First-principles data

hybrid DFT (HSE06) gives an O vacancy close to the interface between SiO₂ and 4H-SiC(1-100) (layer: amorphous SiO₂, distance from interface 1: 0.4 Å, bonded atoms: 2 Si) (remark: one site in one model; this method missed its lab check) an effective correlation energy U (charge +1) of -0.53 eV. HISS gives oxygen vacancy (V_O) in the vicinity of the Al₂O₃/Ge(001) interface (in amorphous Al₂O₃, 6.0 Å from interface 1 (Al₂O₃ on the top Ge(001) surface), site bonded to 3 Al) (remark: one site in one model; includes a wider rearrangement of the stack; not converged with the cell's size; a lower structure may be missing; the same calculation in HSE06 missed its lab check) an effective correlation energy U (charge +1) of -2.41 eV. HISS gives interstitial C near the interface of amorphous HfO2 on amorphous InGaZn4O7 (1.1 Å into the amorphous InGaZn4O7 from interface 2, bonded to 3 O at charge +4, bonded to 1 In + 2 O at charge 0) (remark: one site in one model; includes a wider rearrangement of the stack; the defect moves or rebonds away from this site; not converged with the cell's size; its depth differs with its charge; the same calculation in HSE06 missed its lab check) an effective correlation energy U (charge +2) of 2.12 eV and an effective correlation energy U (charge +1) of -1.97 eV. TASK predicts that an As vacancy near the pseudomorphic In₀.₅Al₀.₅As/In₀.₅Ga₀.₅As(001) interface (In₀.₅Al₀.₅As side of interface 1, d = 5.1 Å, NN = 2 Al + 2 In) (remark: one site in one model; includes a wider rearrangement of the stack; the same calculation in HSE06 missed its lab check) has an effective correlation energy U (charge -1) of 0.85 eV. TASK predicts that O interstitial near the interface of SiO₂ and Si₀.₅Ge₀.₅(001) strained to Si (1.7-Å depth in Si₀.₅Ge₀.₅ relative to interface 1, 2 Si first neighbours at q = 0 versus 3 at q = -2) (remark: one site in one model; its depth differs with its charge; the same calculation in HSE06 missed its lab check) has an effective correlation energy U (charge -1) of -4.36 eV. HISS predicts that O at an interstitial site in amorphous Ga-Zn oxide (Ga:Zn = 1:5 at. ratio) (at the position where it settles into a peroxide moiety at charge 0, one O bridging Zn atoms at 1.93 and 2.08 Å, the other bridging Zn atoms at 1.94 and 1.98 Å) (remark: a learned potential made the glass; not checked against measurements, and a related check on crystals missed; a single hole may be bound too weakly; one site in one model; includes a lasting rearrangement of the glass; a lower form of another sort isn't counted) has an effective correlation energy U of -1.75 eV. HISS predicts that a vacant arsenic site near the boundary between the Al₂O₃ overlayer and indium-terminated InAs(001) (8.2 Å into the InAs from interface 2, the lower cation-terminated (001) face of InAs against Al2O3, at a site bonded to 4 In) (remark: one site in one model; includes a wider rearrangement of the stack; a charge may be bound only by the small cell; the same calculation in HSE06 missed its lab check) has an effective correlation energy U (charge -2) of 0.04 eV. TASK predicts that interstitial Si near the interface of Si4O5N2 on Si(001) (0.3 Å into amorphous Si₄O₅N₂ from interface 1, bonded to 1 N + 3 Si at charge +2 and to 1 O + 2 Si at charge -2) (remark: one site in one model; includes a wider rearrangement of the stack; the defect moves or rebonds away from this site; not converged with the cell's size; the same calculation in HSE06 missed its lab check) has an effective correlation energy U (charge +1) of -1.23 eV.